Simulation summary

a-GaZnO (Ga:Zn = 1:1), O atom (bonded to 1 Ga and 2 Zn; 2.94 Å from the defect) at an O vacancy holding one H (charge -1; as H on metal; the missing O was bonded to 1 Ga and 2 Zn; nearest metals Ga at 1.7 Å, Zn at 2.0 Å, Zn at 2.3 Å, Zn at 2.8 Å and Ga at 3.6 Å)
functional: r2SCAN
remark: such values missed their lab check; a learned potential made the glass; it may ionize in a larger cell; metals trap two of the electrons
quadrupole coupling C_Q of ¹⁷O: 5.12 MHz
field-gradient asymmetry η: 0.20

a-InGaO (In:Ga = 1:1), O atom (bonded to 1 In and 2 Ga at 1.79 to 2.16 Å), defect-free, melt-quenched sample 8
functional: HSE06 on r²SCAN geometries
remark: such values missed their lab check; a learned potential made the glass
quadrupole coupling C_Q of ¹⁷O: 6.01 MHz

a-InGaO (In:Ga = 1:5), O atom (of a hydroxyl; neighbours Ga at 2.00 Å (which has 5 O), In at 2.23 Å (6 O), Ga at 2.26 Å (6 O); H at 0.981 Å; 0.98 Å from the defect) at interstitial H (charge +1; as a hydroxyl; nearest metals Ga at 2.4 Å, Ga at 2.6 Å, Ga at 2.7 Å, In at 2.8 Å and In at 2.9 Å)
functional: r2SCAN
remark: such values missed their lab check; a learned potential made the glass
quadrupole coupling C_Q of ¹⁷O: -5.12 MHz
field-gradient asymmetry η: 0.61

a-GaZnO (Ga:Zn = 1:5), O atom (bonded to 4 Zn; 2.90 Å from the defect) at an O vacancy holding one H (charge +1; as H on metal; the missing O was bonded to 2 Ga and 1 Zn; nearest metals Ga at 1.7 Å, Zn at 2.0 Å, Ga at 2.9 Å, Zn at 3.1 Å and Ga at 3.4 Å)
functional: LAK on r²SCAN geometries
remark: such values missed their lab check; a learned potential made the glass
quadrupole coupling C_Q of ¹⁷O: 2.52 MHz

a-InZnO (In:Zn = 2:1), O atom (bonded to 3 In and 1 Zn at 1.93 to 2.27 Å), defect-free, melt-quenched sample 4
functional: r2SCAN
remark: such values missed their lab check; a learned potential made the glass
quadrupole coupling C_Q of ¹⁷O: -2.66 MHz
field-gradient asymmetry η: 0.84

a-GaZnO (Ga:Zn = 2:1), O atom (bonded to 1 Ga and 2 Zn; to 1 Ga and 3 Zn without the defect; 2.48 Å from the defect) at an O vacancy holding one H (charge -1; as H on metal; the missing O was bonded to 2 Ga and 1 Zn; nearest metals Ga at 1.7 Å, Zn at 2.0 Å, Ga at 2.5 Å, Zn at 3.0 Å and Ga at 3.1 Å)
functional: r2SCAN
remark: such values missed their lab check; a learned potential made the glass; metals trap two of the electrons
quadrupole coupling C_Q of ¹⁷O: 5.74 MHz
field-gradient asymmetry η: 0.33

a-InGaO (In:Ga = 2:1), O atom (bonded to 2 In and 2 Ga at 1.87 to 2.47 Å), defect-free, melt-quenched sample 3
functional: r2SCAN
remark: such values missed their lab check; a learned potential made the glass; the sign means little, as η is near 1
quadrupole coupling C_Q of ¹⁷O: 3.41 MHz
field-gradient asymmetry η: 1

amorphous 4:1:1 indium-gallium-zinc oxide, O atom (bonded to 3 In and 1 Zn; 2.77 Å from the defect) at an O vacancy holding one H (charge +1; as H on metal; the missing O was bonded to 2 In, 1 Ga and 1 Zn; nearest metals Ga at 1.6 Å, Zn at 2.1 Å, In at 2.4 Å, In at 2.5 Å and Ga at 3.2 Å)
functional: HSE06 on r²SCAN geometries
remark: such values missed their lab check; a learned potential made the glass
quadrupole coupling C_Q of ¹⁷O: 3.95 MHz

amorphous InGaZnO4 (cooled at 270 K/ps), O atom (bonded to 2 Ga and 1 Zn; 2.99 Å from the defect) at an O vacancy with one H 3.5 Å away (charge -1; as H on metal; the missing O was bonded to 1 In and 3 Zn; the metals nearest to the vacant site are In at 1.6 Å, In at 1.8 Å, Zn at 2.0 Å, Zn at 3.6 Å and In at 3.9 Å)
functional: r2SCAN
remark: such values missed their lab check; a learned potential made the glass; metals trap two of the electrons, and in HSE06 such forms are almost never as stable as charge +1; includes a lasting rearrangement of the glass
quadrupole coupling C_Q of ¹⁷O: -3.07 MHz
field-gradient asymmetry η: 0.89

amorphous 2:1:3 indium-gallium-zinc oxide, O atom (bonded to 3 In and 1 Zn; 3.52 Å from the defect) at an O vacancy (charge +2; the missing O was bonded to 2 In and 1 Zn; nearest metals Zn at 2.3 Å, In at 2.3 Å, In at 2.8 Å, In at 3.1 Å and In at 3.2 Å)
functional: HSE06 on r²SCAN geometries
remark: such values missed their lab check; a learned potential made the glass
quadrupole coupling C_Q of ¹⁷O: -3.34 MHz

a-GaZnO (Ga:Zn = 5:1), O atom (bonded to 3 Ga; 3.37 Å from the defect) at an O vacancy (charge 0; the missing O was bonded to 3 Ga; nearest metals Ga at 1.5 Å, Ga at 1.7 Å, Ga at 2.9 Å, Ga at 3.0 Å and Zn at 3.5 Å)
functional: LAK on r²SCAN geometries
remark: such values missed their lab check; a learned potential made the glass
quadrupole coupling C_Q of ¹⁷O: -3.15 MHz

amorphous 2:3:1 indium-gallium-zinc oxide, O atom (bonded to 3 Ga; 2.98 Å from the defect) at an O vacancy (charge 0; the missing O was bonded to 1 In and 2 Ga; nearest metals Ga at 1.7 Å, Ga at 1.8 Å, In at 2.6 Å, In at 3.2 Å and Zn at 3.5 Å)
functional: HSE06 on r²SCAN geometries
remark: such values missed their lab check; a learned potential made the glass
quadrupole coupling C_Q of ¹⁷O: 4.63 MHz

a-InZnO (In:Zn = 1:3), O atom (bonded to 1 In and 3 Zn; 2.49 Å from the defect) at an O vacancy (charge +2; the missing O was bonded to 1 In and 3 Zn; nearest metals Zn at 2.3 Å, In at 2.3 Å, Zn at 2.6 Å, Zn at 2.7 Å and Zn at 2.7 Å)
functional: r2SCAN
remark: such values missed their lab check; a learned potential made the glass
quadrupole coupling C_Q of ¹⁷O: -2.40 MHz
field-gradient asymmetry η: 0.20

a-InZnO (In:Zn = 1:5), O atom (bonded to 2 In and 1 Zn; 3.48 Å from the defect) at interstitial H (charge +1; as a hydroxyl; nearest metals Zn at 2.3 Å, Zn at 2.4 Å, In at 2.5 Å, In at 2.7 Å and Zn at 2.9 Å)
functional: LAK on r²SCAN geometries
remark: such values missed their lab check; a learned potential made the glass
quadrupole coupling C_Q of ¹⁷O: 4.35 MHz

amorphous In-Ga-Zn oxide (In:Ga:Zn = 3:1:2), O atom (bonded to 2 In and 2 Zn; 3.29 Å from the defect) at an O vacancy (charge 0; the missing O was bonded to 3 In and 1 Ga; nearest metals In at 1.9 Å, In at 2.1 Å, In at 2.3 Å, Ga at 2.9 Å and Zn at 3.3 Å)
functional: HSE06 on r²SCAN geometries
remark: such values missed their lab check; a learned potential made the glass
quadrupole coupling C_Q of ¹⁷O: 2.68 MHz

amorphous In-Ga-Zn oxide (In:Ga:Zn = 1:3:2), O atom (bonded to 1 In and 2 Ga; 2.76 Å from the defect) at an O vacancy (charge 0; the missing O was bonded to 3 Ga; nearest metals Ga at 1.6 Å, Ga at 2.5 Å, Zn at 2.6 Å, Ga at 2.6 Å and Ga at 3.3 Å)
functional: LAK on r²SCAN geometries
remark: such values missed their lab check; a learned potential made the glass
quadrupole coupling C_Q of ¹⁷O: 4.25 MHz

amorphous 2:1:1 indium-gallium-zinc oxide, O atom (bonded to 1 In and 2 Ga; 3.31 Å from the defect) at an O vacancy holding one H (charge -1; as H on metal; the missing O was bonded to 1 Ga and 2 Zn; nearest metals Zn at 1.6 Å, Ga at 1.6 Å, Zn at 2.6 Å, Zn at 2.7 Å and Zn at 3.4 Å)
functional: r2SCAN
remark: such values missed their lab check; a learned potential made the glass; it may ionize in a larger cell; metals trap two of the electrons, and in HSE06 such forms are almost never as stable as charge +1
quadrupole coupling C_Q of ¹⁷O: 5.06 MHz
field-gradient asymmetry η: 0.21

amorphous 10:1:1 indium-gallium-zinc oxide, O atom (bonded to 3 In; 2.53 Å from the defect) at interstitial H (charge -1; as H on metal; nearest metals In at 1.7 Å, In at 2.0 Å, In at 3.1 Å, In at 3.5 Å and Ga at 3.7 Å)
functional: HSE06 on r²SCAN geometries
remark: such values missed their lab check; a learned potential made the glass; usually not the lowest form at this charge
quadrupole coupling C_Q of ¹⁷O: 3.74 MHz

Ga2O3 (amorphous), O atom (bonded to 3 Ga; 2.69 Å from the defect) (the lower in coupling of 2 such) at an O vacancy (charge +2; the missing O was bonded to 3 Ga; nearest metals Ga at 1.9 Å, Ga at 2.4 Å, Ga at 2.7 Å, Ga at 3.0 Å and Ga at 3.2 Å)
functional: HSE06 on r²SCAN geometries
remark: such values missed their lab check; a learned potential made the glass
quadrupole coupling C_Q of ¹⁷O: 5.60 MHz

amorphous 2:1:2 indium-gallium-zinc oxide, O atom (bonded to 1 In, 1 Ga and 2 Zn at 1.97 to 2.16 Å), defect-free, melt-quenched sample 6
functional: r2SCAN
remark: such values missed their lab check; a learned potential made the glass
quadrupole coupling C_Q of ¹⁷O: 2.89 MHz
field-gradient asymmetry η: 0.75

a-InGaO (In:Ga = 3:1), O atom (bonded to 3 In and 1 Ga; 3.12 Å from the defect) at interstitial H (charge +1; as a hydroxyl; nearest metals Ga at 2.2 Å, In at 2.6 Å, In at 3.0 Å, Ga at 3.1 Å and In at 3.2 Å)
functional: LAK on r²SCAN geometries
remark: such values missed their lab check; a learned potential made the glass
quadrupole coupling C_Q of ¹⁷O: -1.81 MHz

a-InZnO (In:Zn = 1:1), O atom (bonded to 2 In and 1 Zn at 1.89 to 2.12 Å), defect-free, melt-quenched sample 6
functional: r2SCAN
remark: such values missed their lab check; a learned potential made the glass
quadrupole coupling C_Q of ¹⁷O: 4.01 MHz
field-gradient asymmetry η: 0.37

amorphous 3:2:1 indium-gallium-zinc oxide, O atom (bonded to 2 In and 1 Ga at 1.84 to 2.15 Å), defect-free, melt-quenched sample 3
functional: HSE06 on r²SCAN geometries
remark: such values missed their lab check; a learned potential made the glass
quadrupole coupling C_Q of ¹⁷O: 4.87 MHz

a-InGaO (In:Ga = 1:2), O atom (bonded to 3 Ga; 2.60 Å from the defect) at an O vacancy holding two H (charge +2; as one H on metal and a hydroxyl; the missing O was bonded to 2 In and 1 Ga; nearest metals Ga at 1.9 Å, In at 2.3 Å, In at 2.4 Å, In at 3.4 Å and Ga at 3.5 Å)
functional: LAK on r²SCAN geometries
remark: such values missed their lab check; a learned potential made the glass; includes a lasting rearrangement of the glass
quadrupole coupling C_Q of ¹⁷O: 4.46 MHz

amorphous 1:3:6 indium-gallium-zinc oxide, O atom (bonded to 1 In and 2 Ga at 1.82 to 2.12 Å), defect-free, melt-quenched sample 6
functional: HSE06 on r²SCAN geometries
remark: such values missed their lab check; a learned potential made the glass
quadrupole coupling C_Q of ¹⁷O: 5.08 MHz

amorphous 1:4:1 indium-gallium-zinc oxide, O atom (bonded to 2 Ga and 1 Zn; 3.50 Å from the defect) at interstitial H (charge -1; as H on metal; nearest metals Ga at 1.6 Å, Zn at 2.4 Å, Ga at 2.8 Å, Zn at 2.9 Å and Ga at 3.0 Å)
functional: LAK on r²SCAN geometries
remark: such values missed their lab check; a learned potential made the glass; usually not the lowest form at this charge
quadrupole coupling C_Q of ¹⁷O: 5.16 MHz

a-InZnO (In:Zn = 1:2), O atom (bonded to 1 In and 3 Zn; 2.99 Å from the defect) at an O vacancy (charge 0; the missing O was bonded to 2 In and 1 Zn; nearest metals In at 1.6 Å, Zn at 1.6 Å, In at 2.1 Å, Zn at 2.9 Å and Zn at 3.2 Å)
functional: r2SCAN
remark: such values missed their lab check; a learned potential made the glass; the sign means little, as η is near 1
quadrupole coupling C_Q of ¹⁷O: -1.25 MHz
field-gradient asymmetry η: 0.90